{"compound": "intermetallic Sr3Al2Sn2", "space_group": "Immm", "method": "HSE12s", "density of states within about 0.2 eV of the Fermi level [states/eV per atom]": 0.258}
{"compound": "hafnium niobium cobalt silicide HfNbCoSi2", "space_group": "C2/m", "system": "(010) surface plane, slab thickness = 3.8 Å", "method": "DFT-PBEsol", "density of states within about 0.2 eV of the Fermi level [states/eV per atom]": 0.969}
{"compound": "intermetallic AgCuAl4", "space_group": "P3m1", "system": "(11-20) surface plane, slab thickness = 4.2 Å", "method": "DFT-HSE06", "remark": "doubtful: the cells may differ in a second way, such as a distortion that only some of them made, so their differences needn't come from the stated change", "density of states within about 0.2 eV of the Fermi level [states/eV per atom]": 0.397}
{"compound": "palladium antimonide Pd3Sb2", "space_group": "Ibam", "system": "(010) surface plane, slab thickness = 10.9 Å", "method": "DFT-PBEsol", "density of states within about 0.2 eV of the Fermi level [states/eV per atom]": 0.483}